Calculated properties

| compound | case | method | remark | initial-state O 1s core-level shift (CLS) from the mean O binding energy in the defect-free film [eV] | initial-state O 1s core-level binding energy shift relative to the same atom in the defect-free structure [eV] |
|---|---|---|---|---|---|
| amorphous oxide of Ga and Zn in the atomic ratio 1:5 | O atom (of a hydroxyl; neighbours Zn at 1.99 Å (which has 4 O), Zn at 2.03 Å (4 O), Zn at 2.31 Å (5 O); H at 0.966 Å; 0.97 Å from the defect) at an O vacancy holding two H (charge +2; as one H on metal and a hydroxyl; the missing O was bonded to 4 Zn; nearest metals Zn at 1.9 Å, Zn at 1.9 Å, Zn at 2.3 Å, Zn at 2.9 Å and Zn at 3.1 Å) | r2SCAN | not checked against measurements; a learned potential made the glass; without the cell's charged background, about 0.2 eV higher per unit of positive charge; with the core hole its sign may differ | 0.68 | 1.25 |
| amorphous Ga-Zn oxide (Ga:Zn = 1:2) | O atom (bonded to 1 Ga and 2 Zn; 2.56 Å from the defect) at interstitial H (charge -1; as H on metal; nearest metals Zn at 1.6 Å, Zn at 1.8 Å, Ga at 3.2 Å, Ga at 3.4 Å and Zn at 3.5 Å) | r2SCAN | not checked against measurements; a learned potential made the glass; usually not the lowest form at this charge; includes a lasting rearrangement of the glass; without the cell's charged background, about 0.2 eV higher per unit of positive charge; with the core hole its sign may differ | -0.08 | -0.18 |
| amorphous InGaZnO_x (In/Ga/Zn molar ratio 3/1/1) | O atom (bonded to 3 In and 1 Ga; to 2 In and 1 Ga without the defect; 2.40 Å from the defect) at interstitial H (charge -1; as a hydroxyl; nearest metals Ga at 2.4 Å, Ga at 2.4 Å, In at 3.0 Å, In at 3.0 Å and Zn at 3.3 Å) | r2SCAN | not checked against measurements; a learned potential made the glass; metals trap two of the electrons, and in HSE06 such forms are almost never as stable as charge +1; includes a lasting rearrangement of the glass; without the cell's charged background, about 0.2 eV higher per unit of positive charge; with the core hole its sign may differ | 0.22 | 0.00 |
| In₂O₃ in the amorphous state | O atom (bonded to 4 In; 3.62 Å from the defect) at interstitial H (charge -1; as a hydroxyl; nearest metals In at 2.6 Å, In at 2.7 Å, In at 2.8 Å, In at 2.8 Å and In at 2.9 Å) | r2SCAN | not checked against measurements; a learned potential made the glass; metals trap two of the electrons, and in HSE06 such forms are almost never as stable as charge +1; includes a lasting rearrangement of the glass; without the cell's charged background, about 0.2 eV higher per unit of positive charge; with the core hole its sign may differ | -0.12 | 0.00 |
| amorphous InGaZnO_x (In/Ga/Zn molar ratio 3/2/1) | O atom (bonded to 1 In, 1 Ga and 2 Zn; to 1 Ga and 2 Zn without the defect; 2.85 Å from the defect) at an O vacancy holding one H (charge -1; as H on metal; the missing O was bonded to 1 In, 1 Ga and 1 Zn; nearest metals In at 1.7 Å, Ga at 1.8 Å, Ga at 2.7 Å, Ga at 3.1 Å and In at 3.7 Å) | r2SCAN | not checked against measurements; a learned potential made the glass; metals trap two of the electrons, and in HSE06 such forms are almost never as stable as charge +1; includes a lasting rearrangement of the glass; without the cell's charged background, about 0.2 eV higher per unit of positive charge; with the core hole its sign may differ | 0.09 | 0.38 |
| amorphous oxide of In and Ga in the atomic ratio 2:1 | O atom (bonded to 2 In and 2 Ga; to 1 In and 2 Ga without the defect; 2.71 Å from the defect) at interstitial H (charge -1; as H on metal; nearest metals In at 1.8 Å, In at 1.8 Å, Ga at 3.0 Å, Ga at 3.1 Å and In at 3.3 Å) | r2SCAN | not checked against measurements; a learned potential made the glass; usually not the lowest form at this charge; without the cell's charged background, about 0.2 eV higher per unit of positive charge; with the core hole its sign may differ | -0.15 | -0.07 |
| a-InGaZnO₄ obtained at a quenching rate of 3 K ps⁻¹ | O atom (bonded to 2 In and 1 Zn; 2.94 Å from the defect) at an O vacancy with one H 2.4 Å away (charge -1; as H on metal; the missing O was bonded to 2 Ga and 1 Zn; the metals nearest to the vacant site are Zn at 1.4 Å, Ga at 1.4 Å, Ga at 2.0 Å, Zn at 3.4 Å and Zn at 3.7 Å) | r2SCAN | not checked against measurements; a learned potential made the glass; it may ionize in a larger cell; metals trap two of the electrons, and in HSE06 such forms are almost never as stable as charge +1; without the cell's charged background, about 0.2 eV higher per unit of positive charge; with the core hole its sign may differ | -0.53 | 0.07 |
| amorphous oxide of In and Zn in the atomic ratio 1:2 | O atom (bonded to 2 In and 2 Zn; 3.28 Å from the defect) at interstitial H (charge +1; as a hydroxyl; nearest metals Zn at 2.4 Å, Zn at 2.4 Å, Zn at 2.5 Å, Zn at 2.6 Å and In at 2.6 Å) | r2SCAN | not checked against measurements; a learned potential made the glass; without the cell's charged background, about 0.2 eV higher per unit of positive charge; with the core hole its sign may differ | -0.19 | 0.03 |